compound	case	functional	remark	result
C on O's site with added H near the interface of amorphous Al2O3 on amorphous In3GaZn2O8	2.3 Å into the amorphous In3GaZn2O8 from interface 1	TASK	one site in one model; a metastable level in HSE06; the glass itself may hold the carrier; the same calculation in HSE06 missed its lab check	transition level above valence band of amorphous In3GaZn2O8 (0/-1) 1.43 eV
nitrogen substituting for oxygen near the interface of amorphous HfO₂ on amorphous In₃GaZn₂O₈	a-In₃GaZn₂O₈ side of interface 1, d = 0.5 Å	HSE06	one site in one model; a metastable level; the glass itself may hold the carrier; this method missed its lab check	transition level above valence band of amorphous In3GaZn2O8 (+1/0) 1.28 eV